crystal, system, functional, remark, lowest-formation-energy charge state with the Fermi level at the valence band edge of amorphous InGaZnO₄ [e], stable charge state at the CBM of amorphous InGaZnO₄ [e]
nitrogen substituting for oxygen near the interface of amorphous SiO₂ on amorphous InGaZnO₄, "a-SiO₂ side, 5.5 Å from interface 1, site with 2 Si nearest neighbors", TASK, one site in one model; shallow levels aren't counted; includes a wider rearrangement of the stack; a charge that is stable in HSE06 wasn't tried in r2SCAN, 3, -1